DFT results

Compound, Space group, System, Method, Remark, Result
MnF6, "R-3, no. 148", -, HSE12, -, largest atomic spin magnetic moment 1.280 μB
Ag3Co3Al, "R3m, no. 160", -, PBEsol, -, average volume per atom 13.6 A^3/atom
FeCo7, "Fm-3m, no. 225", under biaxial strain of -1% in the (001) plane, PBEsol, -, DOS within ~0.2 eV of E_F 1.061 states/eV per atom; degree of spin polarisation around E_F -65.74 %; largest atomic spin magnetic moment 2.470 μB; magnetocrystalline anisotropy energy (positive for an easy axis) -0.003 meV atom⁻¹; magnetocrystalline anisotropy constant K (K > 0 for an easy axis) -0.051 MJ/m³; orbital magnetic moment of the most magnetic element 0.049 μB
V5WRu4, "P4/mmm, no. 123", -, HSEsol, -, DOS within ~0.2 eV of E_F 0.821 states/eV per atom
ordered Ca0.5Ba0.5TiO3, "P4mm, no. 99", -, r²SCAN+rVV10, -, calculated smallest direct gap 2.717 eV
MgLiCuSiSTe3, "P1, no. 1", -, AM05, doubtful: it includes the strain energy of another functional's geometry, enthalpy of formation -0.49 eV per atom
Fe6GeO8, "Fm-3m, no. 225", 6 GPa, PBEsol, -, average volume per atom 11.4 A^3/atom
MnFePtPd, "Imm2, no. 44", same cell size and shape as MnFePtNi, MS-PBEl, -, DOS within ~0.4 eV of E_F 0.840 states/eV per atom; largest atomic spin magnetic moment 3.341 μB
FeV2S4, "C2/m, no. 12", -, PBEsol, -, DOS within ~0.2 eV of E_F 0.700 states/eV per atom; degree of spin polarisation around E_F -15.47 %; G_H 88.76 GPa; E_Hill 215.2 GPa; largest atomic spin magnetic moment 0.686 μB; Hill-averaged Poisson ratio 0.212
HgGa2S2Se2, P1, -, SevenNet-l3i5 (machine-learned potential), -, G_H 16.50 GPa; E_Hill 42.28 GPa; Hill-averaged Poisson ratio 0.281; polycrystalline longitudinal sound velocity 3.217 km s⁻¹; polycrystalline transverse sound velocity 1.774 km s⁻¹; Θ_D (elastic) 200.2 K
Ti3Al, "P6_3/mmc, no. 194", under biaxial strain of -1.2% in the (10-10) plane, PBEsol, -, strain energy E_s 3.220 meV atom⁻¹; mean in-plane stress σ_∥ (positive = tensile) -2.768 GPa
NbMn8Fe3, "P3m1, no. 156", -, PBEsol, doubtful, DOS within ~0.4 eV of E_F 1.278 states/eV per atom; degree of spin polarisation around E_F -3.73 %; G_H 109.1 GPa; E_Hill 281.6 GPa; elastic constant C11 388.6 GPa; elastic constant C12 157.0 GPa